* As$_{3}$Nb$_{5}$P$_{3}$Ta [No. 5], selenium incorporated on the phosphorus sublattice (Se$_{P}$) (next to 6 Nb), 1 in 9: r2SCAN+rVV10 calculated occupied-unoccupied gap 0.000 eV
* In6PAs5 [P3m1], Ge substituting for In (site 2 of 6), 1 in 24: GGA-PBEsol calculated occupied-unoccupied gap 0.000 eV
* InGaAsSb [Pm]: PBE+D4 calculated occupied-unoccupied gap 0.024 eV
* wurtzite SiGe [P63mc], As substituting for Ge, 25% As: PBE0 calculated occupied-unoccupied gap 0.000 eV
* MoSe$_{4}$W [No. 187], antimony incorporated on the tungsten sublattice (Sb$_{W}$), under +2.4% of biaxial strain in the (0001) plane, 1 in 4: HSE06 (remark: doubtful: the step to a band edge, which was taken from another method's bands, may not hold here) calculated occupied-unoccupied gap 0.000 eV
* TeSe [P3221], neutral Se vacancy, 24-atom cell: LDA calculated occupied-unoccupied gap 0.000 eV
* Hf$_{2}$O$_{8}$TiZr [No. 82], neutral titanium antisite on the hafnium site (Ti$_{Hf}$) (4-fold site), 24-atom cell: GGA-PBE calculated occupied-unoccupied gap 3.096 eV
* Ge$_{4}$Se$_{3}$Te [No. 160], neutral germanium vacancy (V$_{Ge}$) (3-fold site), 32-atom cell: GGA-PBEsol calculated occupied-unoccupied gap 0.000 eV